| Formula | Symmetry | Case | Theory | Remark | Result |
|---|---|---|---|---|---|
| Cs2MnFeC6N6 | Fm-3m | - | vdW-DF-cx | - | calculated E_gap 1.9 eV |
| Nb3Al2Mo4 | P-3m1 | -1.5% uniaxial deformation along [1-100] | r²SCAN | - | calculated E_gap 0.0 eV |
| Ru2NiAl3 | P4/mmm | -1.6% uniaxial strain along [001] | MS-B86bl | - | DOS near EF (about ±0.2 eV) 0.560 states/eV per atom; energy difference ΔE with respect to the unstrained lattice 2.881 meV per atom; σ (uniaxial, tension positive) -4.369 GPa |
| C2H9N4O4P | Cc | P = 3 GPa | rVV10 | doubtful | electron band mass 3.79 m₀ |
| CaAu2GeS2Se2 | C2 | - | r²SCAN+D3(BJ) | - | average volume per atom 24 Å³/atom |
| pyrite-type MnTe2 | Pa-3 | - | r²SCAN+rVV10 | - | net magnetization 1.6 Bohr magnetons per atom |
| Na2BePbP2 | P3m1 | -1% isotropic strain within the (0001) plane | r²SCAN | - | average volume per atom 21 Å³/atom |
| HfTe | P4/nmm | +3.6% biaxial strain in the (001) plane | rSCAN | - | DOS near EF (about ±0.2 eV) 0.548 states/eV per atom; average electron speed at the Fermi level 3.162 10⁵ m/s |